Simulation summary

| crystal | space group | system | functional | remark | result | lab value |
|---|---|---|---|---|---|---|
| ThCr2Si2-type BaPd2As2 | - | - | r2SCAN | - | mean atomic volume 21.4 Å3/atom | - |
| PbSi3C3Sn | P3m1 | +3% uniaxial strain along [11-20] | LDA | doubtful: the cells may differ in a second way, such as a distortion that only some of them made, so their differences needn't come from the stated change | mean density of states in a window of roughly ±0.4 eV centred on EF 0.208 states/eV per atom | - |
| ZnSnO3 | R3c | +2% biaxial strain in the (0001) plane | PBE+D3(BJ) | - | electron effective mass 0.17 m_e | - |
| ScF3 | R-3c | - | PBEsol | - | mass density 2.600 g cm⁻³; average distance from each atom to its closest neighbor 2.014 Å; lattice constant a 5.685 Å; c 13.96 Å; average Sc-site bond length (6 nearest neighbors) 2.014 Å | density = 2.62 g/cm³ |